Simulation summary

- tetragonal Co2Ga5Zr [I4/mmm]: DFT-r2SCAN cell volume per atom 14 Å³ per atom
- tetragonal Ge3Ir4RhY2 [P-4m2]: DFT-r2SCAN cell volume per atom 18 Å³ per atom
- Y6In5Sn [Immm]: DFT-r2SCAN cell volume per atom 27 Å³ per atom
- Ti3ZnIn2 [P4/mmm]: DFT-r2SCAN cell volume per atom 18 Å³ per atom
- Sr5Ge2Sb2 [Cmce]: r2SCAN+rVV10 cell volume per atom 34 Å³ per atom
- trigonal Br6CsNp [P-31c]: r2SCAN+U cell volume per atom 42 Å³ per atom
- orthorhombic ordered HfAsTe0.5S0.5 [Imm2]: DFT-r2SCAN cell volume per atom 21 Å³ per atom
- orthorhombic CaCuZn [Pnma]: DFT-r2SCAN cell volume per atom 19 Å³ per atom
- hexagonal LaSi3Ti [P6_3/mmc]: DFT-r2SCAN cell volume per atom 19 Å³ per atom
- monoclinic BrF4FeHg [C2/m]: r2SCAN+U+rVV10 cell volume per atom 19 Å³ per atom
- orthorhombic BiPd14Pt [Amm2]: DFT-r2SCAN cell volume per atom 16 Å³ per atom
- VNi2Pt2 [C2/c]: DFT-r2SCAN cell volume per atom 13 Å³ per atom
- monoclinic La3Li2Pb4 [C2/m]: DFT-r2SCAN cell volume per atom 29 Å³ per atom
- rhombohedral CuNi2Sr [R3m]: DFT-r2SCAN cell volume per atom 18 Å³ per atom
- tetragonal Cu4Si2Sr [I4/mcm]: DFT-r2SCAN cell volume per atom 15 Å³ per atom
- rhombohedral AtAuBa2 [R-3m]: r2SCAN+rVV10 cell volume per atom 42 Å³ per atom
- tetragonal GaIr2Ti3 [P4/mmm]: DFT-r2SCAN cell volume per atom 15 Å³ per atom
- hexagonal AlCoHf [P-62m]: DFT-r2SCAN cell volume per atom 15 Å³ per atom
- triclinic Ba4InO12Pu3 [P-1]: r2SCAN+U cell volume per atom 16 Å³ per atom
- Sc3CoIn2 [P4/mmm]: DFT-r2SCAN cell volume per atom 20 Å³ per atom
- triclinic BaSiTe3 [P-1]: r2SCAN+rVV10 cell volume per atom 36 Å³ per atom
- CaNi2As2 [I4/mmm]: DFT-r2SCAN cell volume per atom 16 Å³ per atom
- tetragonal AlO6TiV [P4_2nm]: DFT-r2SCAN cell volume per atom 10 Å³ per atom
- rhombohedral OTi12Zr6 [R-3m]: DFT-r2SCAN cell volume per atom 19 Å³ per atom